Simulation summary

LiSrH2F in P4mm, tetragonal was studied in r2SCAN meta-GGA, where its density equals 3.48 g/cm^3, its E_hull (compound itself excluded from the hull) equals 23 meV per atom and its atomization energy per atom equals 3.44 eV atom⁻¹.

CaSnI4 in Pmma, orthorhombic was studied in optB86b-vdW, where its density equals 4.52 g/cm^3 and its E_hull (compound itself excluded from the hull) equals 39 meV per atom.

ZrRh3B in Pm-3m, cubic was studied in r2SCAN meta-GGA, where its density equals 9.82 g/cm^3, its E_hull (compound itself excluded from the hull) equals 36 meV per atom, its atomization energy per atom equals 6.44 eV atom⁻¹ and its density of states at the Fermi level equals 0.02 per eV per atom.

BaSiH in Cmcm, orthorhombic was studied in r2SCAN meta-GGA, where its density equals 3.86 g/cm^3, its E_hull (compound itself excluded from the hull) equals 90 meV per atom, its atomization energy per atom equals 3.47 eV atom⁻¹ and its density of states at the Fermi level equals 0.26 per eV per atom.

Within r²SCAN+rVV10, Ba2Rh3Pt in R-3m, rhombohedral is found to have a density of 10.72 g/cm^3, an atomization energy per atom of 5.05 eV atom⁻¹ and a density of states at the Fermi level of 0.781 per eV per atom.

BaHg4In2Ge2 in P4/mmm, tetragonal was studied in GGA-PBEsol, where its density equals 9.82 g/cm^3 and its density of states at the Fermi level equals 0.53 per eV per atom.

Within vdW-DF3-opt2, 3R-MoTe2 in R3m, rhombohedral is found to have a density of 7.68 g/cm^3 and an E_hull (compound itself excluded from the hull) of -74 meV per atom. In experiments on MoTe2 (P63/mmc), the density is 7.7 g/cm³.

Within r2SCAN meta-GGA, Li2CaZn in Fm-3m, cubic is found to have a density of 2.36 g/cm^3, an E_hull (compound itself excluded from the hull) of 99 meV per atom, an atomization energy per atom of 1.71 eV atom⁻¹ and a density of states at the Fermi level of 0.79 per eV per atom.